r2SCAN+rVV10 run on (20-1) ThTl2Se3 surface (space group P21/m) finished: surface formation energy = 0.26 J/m^2
DFT (r2SCAN) run on TaZn3 (space group Pm-3m), (310) surface finished: surface formation energy = 2.16 J/m^2
DFT (r2SCAN) run on (11-2) Al13Ir4 surface (space group C2/m) finished: surface formation energy = 1.42 J/m^2
DFT (r2SCAN) run on (100) Sn2CuCoZr2 surface (space group I-42d), ISPIN = 1 finished: surface formation energy = 1.89 J/m^2
DFT (r2SCAN) run on (10-1) Rh3ThAs2 surface (space group C2/m) finished: surface formation energy = 1.44 J/m^2
DFT-PBEsol run on (102) YB2C2 surface (space group P4/mbm) finished: surface formation energy = 1.97 J/m^2
DFT-PBEsol run on Nb3AsTe3 (space group P63/m), (12-30) surface finished: surface formation energy = 1.02 J/m^2
DFT (r2SCAN) run on (331) Pb26Hg surface (space group Fm-3m) finished: surface formation energy = 0.34 J/m^2
DFT (r2SCAN) run on (100) Hg2MgSe3 surface (space group Imm2) finished: surface formation energy = 0.30 J/m^2
DFT (r2SCAN) run on (321) BeZn11Mg4S16 surface (space group I-42m) finished: surface formation energy = 0.82 J/m^2
DFT (r2SCAN) run on (311) PtSc2Si surface (space group Fm-3m) (remark: perhaps lowered by a distortion) finished: surface formation energy = 1.17 J/m^2
r2SCAN+rVV10 run on (11-22) Th5Ge3 surface (space group P63/mcm) finished: surface formation energy = 1.42 J/m^2
DFT (r2SCAN) run on (103) PdBaGe3 surface (space group I4mm) finished: surface formation energy = 0.79 J/m^2
DFT (r2SCAN) run on Sc6Ni5Ru (space group Cmmm), (111) surface, no spin finished: surface formation energy = 1.67 J/m^2
DFT (r2SCAN) run on (113) Cd24Mg7SrTe32 surface (space group Fmm2) finished: surface formation energy = 0.40 J/m^2
r2SCAN+rVV10 run on (010) InRb2Ge4As7 surface (space group Cm) (remark: perhaps lowered by a distortion) finished: surface formation energy = 0.70 J/m^2